Calculated properties

amorphous form of AlF$_3$, reaction Al(acac)3* → Al vacancy + Al(acac)3(g) at a top Al atom (originally bonded to 5 F), surface area of 1.39 nm² per cell by ωB97M-V//r2SCAN+rVV10 (remark: not checked against measurements; a state may be metastable; crowded by its periodic images; one site of one small amorphous model) -> desorption energy (E$_{des}$) of the etch product 3.46 eV
amorphous Al$_2$O$_3$ with 7.2×10¹⁴ F atoms/cm², reaction Al(C2H5)3* → Al vacancy + Al(C2H5)3(g) at a top Al atom (originally bonded to 2 O and 2 F), surface area of 1.11 nm² per cell by ωB97M-V//r2SCAN+rVV10 (remark: not checked against measurements; a state may be metastable; one patch of a glass that a learned potential made; the surface is metastable, as it has a lower form) -> desorption energy (E$_{des}$) of the etch product 1.57 eV
chlorinated m-HfO$_2$($\bar{1}$11) with 9.2 Cl/nm², reaction HfBr3* + Cl* → Hf vacancy + HfClBr3(g) at a top Hf atom (originally bonded to 4 O and 3 Cl), surface area of 1.31 nm² per cell by RPBE//r2SCAN+rVV10 (remark: not checked against measurements; includes the strain of a crowded layer; may include a rearrangement of the surface) -> desorption energy (E$_{des}$) of the etch product -0.76 eV